## BaZn2Si2O7 in Cmcm, holes
r2SCAN + spin-orbit coupling results
Seebeck coefficient (1e+18 cm⁻³ doping, 300 K): 643 μV K⁻¹
Seebeck coefficient (1e+19 cm⁻³ doping, 300 K): 445 μV K⁻¹
Seebeck coefficient (1e+20 cm⁻³ doping, 300 K): 250 μV K⁻¹
Seebeck coefficient (1e+21 cm⁻³ doping, 300 K): 80 μV K⁻¹

## SrZn2WN4 in I-42m, electrons
r2SCAN + spin-orbit coupling results
Seebeck coefficient (1e+18 cm⁻³ doping, 300 K): -464 μV K⁻¹
Seebeck coefficient (1e+19 cm⁻³ doping, 300 K): -270 μV K⁻¹
Seebeck coefficient (1e+20 cm⁻³ doping, 300 K): -107 μV K⁻¹
Seebeck coefficient (1e+21 cm⁻³ doping, 300 K): -43 μV K⁻¹

## PbSb2O6-type CaSb2O6 in P-31m, holes
r2SCAN + spin-orbit coupling results
Seebeck coefficient (1e+18 cm⁻³ doping, 300 K): 754 μV K⁻¹
Seebeck coefficient (1e+19 cm⁻³ doping, 300 K): 556 μV K⁻¹
Seebeck coefficient (1e+20 cm⁻³ doping, 300 K): 360 μV K⁻¹
Seebeck coefficient (1e+21 cm⁻³ doping, 300 K): 181 μV K⁻¹

## Er(OH)2Cl in P21/m, holes
HSE06 results
Seebeck coefficient (1e+18 cm⁻³ doping, 300 K): 589 μV K⁻¹
Seebeck coefficient (1e+19 cm⁻³ doping, 300 K): 392 μV K⁻¹
Seebeck coefficient (1e+20 cm⁻³ doping, 300 K): 205 μV K⁻¹
Seebeck coefficient (1e+21 cm⁻³ doping, 300 K): 70 μV K⁻¹